cyclopentadienyl detachment step on Al–Co-terminated CoAl(110) (Al(CH3CH(CH2)CH3)2(Cp)* → Al(CH3CH(CH2)CH3)2* + (Cp)*) / harmonic transition-state theory on RPBE//rev-vdW-DF2 (remark: the barrier may be too low, as DFT didn't follow the whole path) / log₁₀ of the forward rate constant k_f (s⁻¹) at 200 °C: 12.6 / log₁₀ of the forward rate constant k_f (s⁻¹) at 300 °C: 12.8 / log₁₀ of the forward rate constant k_f (s⁻¹) at 400 °C: 13.0 / log10 of the reverse rate coefficient in s⁻¹ per surface site at 300 °C, for unit coverages of the reacting species: 10.9 / base-10 logarithm of the reactive sticking coefficient at 300 °C: -4.3
loss of one H atom from adsorbed AlH3Cl to the Al/Sc-terminated Al3Sc(111) surface, leaving AlH2Cl* and H* / harmonic transition-state theory on optB88-vdW//rev-vdW-DF2 (remark: the same calculation in rev-vdW-DF2 missed its lab check on barriers; the saddle has no imaginary mode on a rigid slab; the saddle is mainly another motion than the bond's breaking) / log₁₀ of the forward rate constant k_f (s⁻¹) at 200 °C: 11.2 / log₁₀ of the forward rate constant k_f (s⁻¹) at 300 °C: 11.3 / log₁₀ of the forward rate constant k_f (s⁻¹) at 400 °C: 11.3 / log10 of the reverse rate coefficient in s⁻¹ per surface site at 300 °C, for unit coverages of the reacting species: 8.2